First-principles data

At the r²SCAN level, CaRu₂C₂ (I4/mmm) shows a mean Bader charge on calcium atoms of 1.42 e, a mean Bader charge on ruthenium atoms of 0.26 e and a mean Bader charge on carbon atoms of -0.97 e. According to r²SCAN, K5NpO6 (C2/m) has a mean Bader charge on potassium atoms of 0.83 e, a mean Bader charge on neptunium atoms of 2.85 e and a mean Bader charge on oxygen atoms of -1.17 e. According to r²SCAN, Y₃Ir₂PdIn₃ (P-62m) has a mean Bader charge on yttrium atoms of 1.70 e, a mean Bader charge on iridium atoms of -1.94 e, a mean Bader charge on palladium atoms of -1.24 e and a mean Bader charge on indium atoms of 0.00 e. According to r²SCAN, CaIr2Al4 (Pnma) has a mean Bader charge on calcium atoms of 1.33 e, a mean Bader charge on iridium atoms of -3.99 e and a mean Bader charge on aluminum atoms of 1.66 e. At the r²SCAN level, RhCu (Pmmn) shows a mean Bader charge on rhodium atoms of -0.18 e and a mean Bader charge on copper atoms of 0.18 e. According to r²SCAN, Ca₄ScZn₅ (P4/mmm) has a mean Bader charge on calcium atoms of 1.28 e, a mean Bader charge on scandium atoms of 1.43 e and a mean Bader charge on zinc atoms of -1.31 e. At the r²SCAN level, Ag₂TaSbO₆ (Fm-3m) shows a mean Bader charge on silver atoms of 0.72 e, a mean Bader charge on tantalum atoms of 3.08 e, a mean Bader charge on antimony atoms of 3.20 e and a mean Bader charge on oxygen atoms of -1.29 e. According to r²SCAN, Ce₂Ni₂₁B₆ (Fm-3m) has a mean Bader charge on cerium atoms of 1.21 e, a mean Bader charge on nickel atoms of -0.02 e and a mean Bader charge on boron atoms of -0.33 e.